Q: What does r2SCAN ΔSCF on r2SCAN+rVV10 geometries give for an S atom (in C2H5S; bonded to C, and to C of the surface; accepting an H bond from O) of reacted EtSH (split into C3H8S (with CH3 from the slab, with no bond to the surface) and H (on O)) on α-cristobalite SiO$_2$(101) surface with 4.9 OCH$_3$ groups per nm² (adsorbate coverage of 0.61 per nm²) (remark: its lab check passed, but had no case like this; other products may be lower)?
A: The S 2p3/2 binding energy (referenced to the vacuum level of the adsorbate-free surface, calibrated to one measured line) is 168.12 eV.

Task: estimate the r2SCAN ΔSCF on r2SCAN+rVV10 geometries result for an S atom (bonded to O and 2 Cl, and to Ir of the surface) of intact adsorbed SOCl2 on Ir(111) slab with a p(2×2) array of O adatoms in threefold fcc positions (¼ monolayer) (adsorbate coverage of 0.98 per nm²) (remark: at best metastable, as a reacted form is lower).
Answer: BE(S 2p3/2) relative to the Fermi edge with single-line experimental calibration 165.78 eV